Computed values

crystal & space group & theory & interband ε2 averaged over 800–2500 nm \\
\hline
TaPd2Te3 & P21/m & r²SCAN+rVV10 & 14 \\
Ba2Zn4Sn3Ge & P-4m2 & r2SCAN meta-GGA & 16 \\
Pd5Pt5Al2 & C2/m & r2SCAN meta-GGA & 60 \\
Sc6PdSi2 & P-62m & r2SCAN meta-GGA & 33 \\
RaMg3Pb2 & C2/m & r2SCAN meta-GGA & 24 \\
Ta2Te & C2/m & r2SCAN meta-GGA & 39 \\
La2MgIr3As4 & P-4m2 & r2SCAN meta-GGA & 23 \\
Pd2Pt5Cu2 & C2/m & r2SCAN meta-GGA & 75 \\
Ba2Pd6GeBi & C2/m & r2SCAN meta-GGA & 24 \\
La2RhIr4Ge3 & P-4m2 & r2SCAN meta-GGA & 36 \\
Mg3Ag2 & I4/mmm & r2SCAN meta-GGA & 16 \\
CoNiRh & Imm2 & r2SCAN meta-GGA & 60 \\